With r2SCAN, we obtain for Al substituting for Si (site 4 of 7) in SnSi7 (Pmm2) (1 in 28) a cell parameter a of 3.916 angstrom, a unit-cell edge length b of 13.08 angstrom, a lattice parameter c of 6.820 angstrom, an average nearest-neighbor distance at the 4-coordinate dopant site of 2.440 angstrom and an atomic volume change ΔΩ/Ω0 of 0.622 %.
With r2SCAN, we obtain for indium substituting for palladium in pyrite-type palladium pernitride (sublattice concentration 1/8) a cell parameter a of 5.022 angstrom, an average nearest-neighbor distance at the 6-coordinate dopant site of 2.270 angstrom and an atomic volume change ΔΩ/Ω0 of -1.621 %.
With PBEsol, we obtain for potassium substituting for thorium in cubic Laves phase Mg2Th (sublattice concentration 1/8) a cell parameter a of 8.528 angstrom, an average nearest-neighbor distance at the 16-coordinate dopant site of 3.636 angstrom and an atomic volume change ΔΩ/Ω0 of 2.415 %.
With PBEsol, we obtain for silver substituting for titanium in Ti2TaNbCo12 (P4/mmm) (sublattice concentration 1/4) a cell parameter a of 7.177 angstrom, a lattice parameter c of 3.586 angstrom, an average nearest-neighbor distance at the 12-coordinate dopant site of 2.543 angstrom and an atomic volume change ΔΩ/Ω0 of 2.491 %.
Calculations on SnZnSeTe (P6_3mc) with r2SCAN+rVV10 yield a cell parameter a of 4.061 angstrom, a lattice parameter c of 16.65 angstrom, a crystal density of 5.455 g/cc, a mean nearest-neighbour distance of 2.628 angstrom and an average interlayer spacing of 8.325 angstrom.
Calculations on Ge substituting for O (site 1 of 3) in β-Y2Si2O7 (C2/m) (1 in 21) with HSE06 yield a cell parameter a of 6.998 angstrom, a unit-cell edge length b of 8.802 angstrom, a lattice parameter c of 4.903 angstrom, an average nearest-neighbor distance at the 2-coordinate dopant site of 2.668 angstrom and an atomic volume change ΔΩ/Ω0 of 2.921 %.
Calculations on boron substituting for aluminum (site 1 of 2) in In2Ga2Al3Sb7 (Imm2) (sublattice concentration 1/6) with r2SCAN yield a cell parameter a of 4.388 angstrom, a unit-cell edge length b of 30.76 angstrom, a lattice parameter c of 6.186 angstrom, an average nearest-neighbor distance at the 4-coordinate dopant site of 2.367 angstrom and an atomic volume change ΔΩ/Ω0 of -3.158 %.
With r2SCAN, we obtain for arsenic substituting for tellurium in Na3TeH (P6_3/mmc) (sublattice concentration 1/6) a cell parameter a of 6.626 angstrom, a lattice parameter c of 5.473 angstrom, an average nearest-neighbor distance at the 12-coordinate dopant site of 3.308 angstrom and an atomic volume change ΔΩ/Ω0 of -1.314 %.
Calculations on carbon substituting for silicon (next to 3 Ge and 1 Si) in Ge2Si (P-3m1) (sublattice concentration 1/12) with r2SCAN yield a cell parameter a of 3.915 angstrom, a lattice parameter c of 19.14 angstrom, an average nearest-neighbor distance at the 4-coordinate dopant site of 2.080 angstrom and an atomic volume change ΔΩ/Ω0 of -2.882 %.
With HSE06, we obtain for palladium substituting for scandium in thortveitite (scandium disilicate) (sublattice concentration 1/8) a cell parameter a of 6.512 angstrom, a unit-cell edge length b of 8.492 angstrom, a lattice parameter c of 4.688 angstrom, an average nearest-neighbor distance at the 6-coordinate dopant site of 2.127 angstrom and an atomic volume change ΔΩ/Ω0 of -0.120 %.
With r2SCAN, we obtain for Ru5Si (P2/m) a cell parameter a of 3.750 angstrom, a unit-cell edge length b of 3.748 angstrom, a crystal density of 10.96 g/cc, a mean nearest-neighbour distance of 2.611 angstrom and a mean interatomic distance between silicon and its 12 nearest neighbouring atoms of 2.692 angstrom.
With r2SCAN, we obtain for phosphorus substituting for sulfur (site 3 of 5) in Zn7S5Te2 (P1) (sublattice concentration 1/10) a cell parameter a of 3.865 angstrom, a unit-cell edge length b of 8.948 angstrom, a lattice parameter c of 9.797 angstrom, an average nearest-neighbor distance at the 4-coordinate dopant site of 2.285 angstrom and an atomic volume change ΔΩ/Ω0 of -0.135 %.
With HSE06, we obtain for CdAl4SbAs3Se (Pm) a cell parameter a of 7.152 angstrom, a unit-cell edge length b of 4.128 angstrom, a lattice parameter c of 17.18 angstrom, a crystal density of 4.269 g/cc, a mean nearest-neighbour distance of 2.484 angstrom and a β (conventional cell) of 97.95 degrees.
Calculations on ScTi3 (P63/mmc) with r2SCAN yield a cell parameter a of 6.077 angstrom and a lattice parameter c of 4.716 angstrom.
Calculations on MoCo3Si5 (I-4m2) with r2SCAN yield a cell parameter a of 3.800 angstrom and a lattice parameter c of 16.33 angstrom.
Calculations on Y2Ir3GaSi4 (C222) with r2SCAN yield a cell parameter a of 5.765 angstrom, a unit-cell edge length b of 5.782 angstrom and a lattice parameter c of 10.10 angstrom.
Calculations on Ga substituting for Zn (next to 8 Mg and 4 Zn) in Mg5Zn3 (C2/m) (1 in 12) with PBEsol yield a cell parameter a of 6.203 angstrom, a unit-cell edge length b of 6.176 angstrom, a lattice parameter c of 8.387 angstrom, an average nearest-neighbor distance at the 12-coordinate dopant site of 2.934 angstrom and an atomic volume change ΔΩ/Ω0 of 0.543 %.
Calculations on La6OsI10 (P-1) with HSE06 yield a cell parameter a of 8.196 angstrom, a unit-cell edge length b of 10.00 angstrom and a lattice parameter c of 10.35 angstrom.
With r2SCAN, we obtain for oxygen substituting for carbon in Si3C (P-6m2) (sublattice concentration 1/8) a cell parameter a of 3.487 angstrom, a lattice parameter c of 11.89 angstrom, an average distance from the dopant atom to the nearest neighboring atom of 1.389 angstrom and an atomic volume change ΔΩ/Ω0 of 2.979 %.
With r2SCAN, we obtain for cadmium substituting for gallium in ScInGa2N4 (C2/m) (sublattice concentration 1/8) a cell parameter a of 10.38 angstrom, a unit-cell edge length b of 3.166 angstrom, a lattice parameter c of 5.410 angstrom, an average nearest-neighbor distance at the 6-coordinate dopant site of 2.309 angstrom and an atomic volume change ΔΩ/Ω0 of 2.351 %.
With PBEsol, we obtain for phosphorus substituting for carbon (next to 1 H) in ZnC4H2O4 (C2/c) (with 6.25% phosphorus) a cell parameter a of 7.090 angstrom, a unit-cell edge length b of 6.629 angstrom, a lattice parameter c of 13.57 angstrom, an average distance from the dopant atom to the nearest neighboring atom of 1.423 angstrom and an atomic volume change ΔΩ/Ω0 of 1.470 %.
With r2SCAN, we obtain for Be2Zn3S3Se2 (R3m) a cell parameter a of 3.747 angstrom and a lattice parameter c of 46.12 angstrom.
Calculations on MgHgI2 (R-3m) with r2SCAN yield a cell parameter a of 4.145 angstrom, a lattice parameter c of 34.54 angstrom, a crystal density of 4.639 g/cc, a mean nearest-neighbour distance of 3.212 angstrom and a shortest interatomic contact of 2.924 angstrom.
Calculations on sulfur substituting for selenium (site 1 of 8) in TlSbSe2 (P1) (sublattice concentration 1/16) with PBEsol yield a cell parameter a of 4.078 angstrom, a unit-cell edge length b of 8.980 angstrom, a lattice parameter c of 12.48 angstrom, an average distance from the dopant atom to the nearest neighboring atom of 2.469 angstrom and an atomic volume change ΔΩ/Ω0 of -0.458 %.